Si(OSiH3)(OH)2–OSiH3 + H2O (aqueous Si–O cleavage, SiO2 cluster model), associative route in pure H₂O, 2 explicit waters in addition to the reactants / ωB97M-V/SMD//B3LYP-D4 (remark: this method missed its lab check; in ωB97M-V/SMD it lies below a neighboring minimum, so is no barrier from that side) / Gibbs free energy of the second transition state (H transfer) relative to the separated reactants at 25 °C 88.4 kJ mol⁻¹ / G(TS3) − G(separated reactants) at 25 °C for Si–O bond breaking with 2 H transfers 89.8 kJ mol⁻¹
the aqueous cleavage of the Si-Ge bond of SiH2F-GeH3 (a cluster model of SiGe) by F⁻, 3 further explicit waters, etchant at 1 mol/L, associative path / ωB97M-V/C-PCM//B3LYP-D4 (remark: this method missed its lab check) / ΔG‡(TS2) with respect to the separated reactants for Si–Ge bond scission at 25 °C 25.8 kJ mol⁻¹ / second-intermediate free energy referenced to the free reactants (bond broken, entering group bonded to the centre, 25 °C) 17.0 kJ mol⁻¹
the aqueous cleavage of the Ge-Ge bond of GeH2(GeH3)-GeH3 (a cluster model of germanium) by water, 2 further explicit waters, in pure water, direct path with no adduct / ωB97M-V/C-PCM//B3LYP-D4 (remark: this method missed its lab check; in ωB97M-V/SMD it lies below a neighboring minimum, so is no barrier from that side) / ΔG(TS2, 2 H transfers) vs. separated reactants at 25 °C 178.9 kJ mol⁻¹
hydrolysis of the Si-P bond of SiF3-PH2 (a cluster model of phosphorus-doped silicon) in aqueous solution, associative route in pure H₂O, 3 explicit waters in addition to the reactants / ωB97M-V/SMD//B3LYP-D4 (remark: this method missed its lab check; in ωB97M-V/SMD it lies below a neighboring minimum, so is no barrier from that side) / Gibbs free energy of the second transition state (H transfer) relative to the separated reactants at 25 °C 12.6 kJ mol⁻¹
Ge-O bond breaking by F⁻(aq) in SiGe modeled as a GeH(SiH3)2-OH cluster, 1 M etchant, 3 more waters treated explicitly, associative channel / r²SCAN-D4/SMD//B3LYP-D4 (remark: this method missed its lab check; in ωB97M-V/SMD it lies below a neighboring minimum, so is no barrier from that side) / Gibbs energy change from the separated reactants to transition state 2 (Ge–O bond scission accompanied by 2 hydrogen transfers) at 25 °C 74.5 kJ mol⁻¹
aqueous cleavage of the Zn-O bond of Zn(OH)(H2O)2-OSn(OH)3 (a cluster model of an oxide of In, Ga, Zn or Sn, such as IGZO or ITO) by H2O2 (keeping its O-O bond), pathway with the entering group first bound to the metal, at 1 M etchant with 3 more explicit waters / r²SCAN-D4/SMD//B3LYP-D4 (remark: this method missed its lab check; in ωB97M-V/SMD it lies below a neighboring minimum, so is no barrier from that side; includes the metal's uptake of water; the metal may hold too few waters; forms with a further bridge, which can be much lower, were left out) / Gibbs free energy of the second transition state (H transfer) relative to the separated reactants at 25 °C -112.1 kJ mol⁻¹
aqueous cleavage of the Si-O bond of Si(CH=CH2)(CH3)2-OSiH3 (a cluster model of a silylated oxide or low-k film) by water (helped by H3PO4), 1 M etchant, 3 more waters treated explicitly, associative channel / r²SCAN-D4/SMD//B3LYP-D4 (remark: this method missed its lab check; in ωB97M-V/SMD it lies below a neighboring minimum, so is no barrier from that side) / Gibbs energy change from the separated reactants to transition state 2 (Si–O bond scission accompanied by 2 hydrogen transfers) at 25 °C 105.6 kJ mol⁻¹
Si–F bond-breaking reaction of Si(OH)3-F with water in the aqueous phase, associative route in pure H₂O, 4 explicit waters in addition to the reactants / ωB97M-V/SMD//B3LYP-D4 (remark: this method missed its lab check; in ωB97M-V/SMD it lies below a neighboring minimum, so is no barrier from that side) / Gibbs free energy of the second transition state (H transfer) relative to the separated reactants at 25 °C 40.8 kJ mol⁻¹
aqueous reaction TiF3-NHTi(OH)3 + F⁻ (Ti–N cleavage, cluster model of an oxidized Ti nitride surface), pathway with the entering group first bound to the metal, at 1 M etchant with 3 more explicit waters / ωB97M-V/SMD//B3LYP-D4 (remark: this method missed its lab check; no saddle was found, so a constrained structure stands in for it; includes the metal's uptake of water; the metal may hold too few waters; forms with a further bridge, which can be much lower, were left out) / ΔG‡(TS2) with respect to the separated reactants for Ti–N bond scission at 25 °C -73.3 kJ mol⁻¹
the aqueous cleavage of the Si-N bond of SiF3-NHCH3 (a cluster model of SiCN) by HF with H3O⁺, 3 further explicit waters, etchant at 1 mol/L, its parts already together, associative path / LC-ωPBE-D3(BJ)/SMD//B3LYP-D4 (remark: this method missed its lab check; no saddle was found, so a constrained structure stands in for it) / ΔG_TS2 (Si-F bond forming + H transfer, T = 25 °C, relative to the free reactants) -24.0 kJ mol⁻¹
cleavage of the Ge–Ge bond in Ge(GeH3)(OH)2-GeH3 (Ge cluster model) by HF in aqueous solution, 2 additional explicit water molecules, 1 M etchant, direct pathway without adduct formation / r²SCAN-D4/SMD//B3LYP-D4 (remark: this method missed its lab check; in ωB97M-V/SMD it lies below a neighboring minimum, so is no barrier from that side) / Gibbs free energy of the second transition state (H transfer) relative to the separated reactants at 25 °C 108.9 kJ mol⁻¹
aqueous cleavage of the Ge-Ge bond of Ge(OGeH3)3-GeH3 (a cluster model of germanium under its native oxide) by F⁻, 1 M etchant, 3 more waters treated explicitly, associative channel / ωB97M-V/SMD//B3LYP-D4 (remark: this method missed its lab check; no saddle was found, so a constrained structure stands in for it) / G(TS2) − G(separated reactants) for the Ge–Ge bond-breaking step at 25 °C 130.4 kJ mol⁻¹
the aqueous cleavage of the Si-O bond of Si(OH)3-OB(OH)2 (a cluster model of borosilicate glass) by two HF, 3 further explicit waters, etchant at 1 mol/L, its parts already together, associative path / ωB97M-V/SMD//B3LYP-D4 (remark: this method missed its lab check; in ωB97M-V/SMD it lies below a neighboring minimum, so is no barrier from that side) / Gibbs free energy of the second transition state (H transfer) relative to the separated reactants at 25 °C 30.0 kJ mol⁻¹
the aqueous cleavage of the Ge-O bond of Ge(OH)3-OGe(OH)3 (a cluster model of GeO2) by acid hydrolysis with H3O⁺, 4 further explicit waters, etchant at 1 mol/L, associative path / ωB97M-V/SMD//B3LYP-D4 (remark: this method missed its lab check; in ωB97M-V/SMD it lies below a neighboring minimum, so is no barrier from that side; probably too high, as the hydronium must stay beside the bond) / Gibbs free energy of the second transition state (H transfer) relative to the separated reactants at 25 °C 33.3 kJ mol⁻¹ / ΔG(TS3, H transfer) vs. separated reactants at 25 °C 35.1 kJ mol⁻¹
Si-N bond breaking by H2O (NH3-assisted, aqueous, Si3N4 cluster model Si(NH2)2F-N(SiH3)2), 1 M etchant, 3 more waters treated explicitly, associative channel / r²SCAN-D4/SMD//B3LYP-D4 (remark: this method missed its lab check; in ωB97M-V/SMD it lies below a neighboring minimum, so is no barrier from that side) / Gibbs free energy of the second transition state (H transfer) relative to the separated reactants at 25 °C 19.5 kJ mol⁻¹ / ΔG(TS3, H transfer) vs. separated reactants at 25 °C 9.0 kJ mol⁻¹ / Gibbs free energy change at 25 °C from the separated reactants to transition state 4 (H-transfer step) 13.5 kJ mol⁻¹ / ΔG(TS6) vs. separated reactants, H transfer, T = 25 °C 11.3 kJ mol⁻¹
the aqueous cleavage of the Ge-O bond of Ge(OH)F2-OSiH3 (a cluster model of SiGe's oxide) by H2O2 (keeping its O-O bond), 3 further explicit waters, etchant at 1 mol/L, associative path / r²SCAN-D4/SMD//B3LYP-D4 (remark: this method missed its lab check; in ωB97M-V/SMD it lies below a neighboring minimum, so is no barrier from that side) / Gibbs free energy of the second transition state (H transfer) relative to the separated reactants at 25 °C -6.8 kJ mol⁻¹
H3PO4-facilitated reaction of water with SiH2F-SiH3 (a silicon cluster model) that breaks the Si–Si bond in aqueous solution, 1 M etchant, 3 more waters treated explicitly, associative channel / r²SCAN-D4/SMD//B3LYP-D4 (remark: this method missed its lab check; the vibrations don't confirm a saddle) / G(TS2) − G(separated reactants) for the Si–Si bond-breaking step at 25 °C 97.4 kJ mol⁻¹
Al-P bond breaking by H3PO4(aq) in AlP modeled as an AlCl2(H2O)-PH2 cluster, pathway with the entering group first bound to the metal, at 1 M etchant with 3 more explicit waters / ωB97M-V/C-PCM//B3LYP-D4 (remark: this method missed its lab check; the vibrations don't confirm a saddle; includes the metal's uptake of water; the metal may hold too few waters) / ΔG‡(TS2) with respect to the separated reactants for Al–O bond formation at 25 °C -41.3 kJ mol⁻¹
Si–N bond cleavage in Si(NHSiH3)2(NH2)-NH2 (a silicon nitride cluster model) by OH⁻ with N(CH3)4⁺ in aqueous solution, 1 M pre-complexed etchant, +3 explicit H2O, associative route / ωB97M-V/C-PCM//B3LYP-D4 (remark: this method missed its lab check; in ωB97M-V/SMD it lies below a neighboring minimum, so is no barrier from that side) / Gibbs free energy of the second transition state (H transfer) relative to the separated reactants at 25 °C 22.8 kJ mol⁻¹
breaking of the silicon-silicon bond in SiH(SiH3)2-SiH3 (a molecular model of silicon) by the F⁻ ion in water, without additional explicit water molecules, etchant 1 mol L⁻¹, associative route / DLPNO-CCSD(T)/CBS//B3LYP-D4 plus ωB97M-V/SMD solvation (remark: this method missed its lab check; no saddle was found, so a constrained structure stands in for it; with so few waters the separated reactants lie too high, so the etchant seems too reactive) / G(TS2) − G(separated reactants) for the Si–Si bond-breaking step at 25 °C 43.5 kJ mol⁻¹
B-O bond-breaking reaction of water with the borosilicate glass model B(OH)2-OSi(OH)3 in aqueous solution, associative route in pure H₂O, 6 explicit waters in addition to the reactants / r²SCAN-D4/SMD//B3LYP-D4 (remark: this method missed its lab check; in ωB97M-V/SMD it lies below a neighboring minimum, so is no barrier from that side) / Gibbs free energy of the second transition state (H transfer) relative to the separated reactants at 25 °C 10.4 kJ mol⁻¹ / Gibbs free energy of the fourth transition state (B-O bond cleavage) relative to the separated reactants at 25 °C 31.4 kJ mol⁻¹
Si(OSiH3)F2–OSiH3 + H2O (aqueous Si–O cleavage, SiO2 cluster model), associative route in pure H₂O, 6 explicit waters in addition to the reactants / ωB97M-V/C-PCM//B3LYP-D4 (remark: this method missed its lab check; in ωB97M-V/SMD it lies below a neighboring minimum, so is no barrier from that side) / ΔG(TS2, 2 H transfers) vs. separated reactants at 25 °C 36.5 kJ mol⁻¹
oxidation of the In–As bond in the InAs cluster model In(OH)2(H2O)-AsH2 by H2O2 in aqueous solution, no additional explicit water molecules, 1 M etchant, stepwise oxidation / DLPNO-CCSD(T)/CBS//B3LYP-D4 plus ωB97M-V/SMD solvation (remark: this method missed its lab check; in ωB97M-V/SMD it lies below a neighboring minimum, so is no barrier from that side; includes the metal's uptake of water; the metal may hold too few waters) / ΔG(TS2, 2 H transfers) vs. separated reactants at 25 °C -225.5 kJ mol⁻¹
aqueous-phase OH⁻ attack cleaving the Ge–N linkage of the GeF3-NHGe(OH)3 cluster representing an oxidized germanium nitride surface, 1 M etchant, 3 more waters treated explicitly, associative channel / LC-ωPBE-D3(BJ)/SMD//B3LYP-D4 (remark: this method missed its lab check; in ωB97M-V/SMD it lies below a neighboring minimum, so is no barrier from that side) / ΔG(TS2, 2 H transfers) vs. separated reactants at 25 °C -39.2 kJ mol⁻¹ / Gibbs energy of the third activated complex (Ge-O bond forming) minus the summed Gibbs energies of the individual reactants at 25 °C -74.0 kJ mol⁻¹